NbSi2-on-NbSi2(10-12) thermal ALD (Si-terminated starting surface, NbI5 pulse then SiH3N(CH3)2 pulse), doses: 10 Pa for 2 s then 100 Pa for 10 s, with 5 s purges
functional: a mean-field microkinetic model on rev-vdW-DF2 (worse than guessing on published processes)
remark: this model missed its lab check; saturation is unsure, as dense layers rebuild the surface; no growth of NbSi2, with solid Nb6C5 favoured; that may be false, as this functional puts deposition too far uphill; not yet steady
net number of Nb atoms deposited per unit area per cycle at 100 °C: 0.00 atoms/nm²
net number of Si atoms deposited per unit area per cycle at 100 °C: 0.011 atoms/nm²